Calculated properties

compound  theory  remark  log₁₀ of an upper limit to the reaction efficiency per collision at 100 °C in the high-pressure limit  log₁₀ of an upper limit to the reaction efficiency per collision at 200 °C in the high-pressure limit  log₁₀ of an upper limit to the reaction efficiency per collision at 300 °C in the high-pressure limit  log₁₀ of an upper limit to the reaction efficiency per collision at 400 °C in the high-pressure limit
bimolecular gas-phase exchange CuI + AlH(CH$_{3}$)$_{2}$ → CuH + Al(CH$_{3}$)$_{2}$I  collision-limit rate theory on ωB97M-V//ωB97X-D3(BJ)  not checked against measurements; no saddle was found, and the real rate may be far lower; the pair may be trapped as a complex  -1.0  -0.9  -0.9  -0.8